Computed values

* Fm-3m CsH(100) on R-3m CuInO2(01-12): r²SCAN+rVV10 with HSE06 band edges valence band offset of CsH with respect to CuInO₂ -0.33 eV, conduction band offset of CsH with respect to CuInO₂ 1.20 eV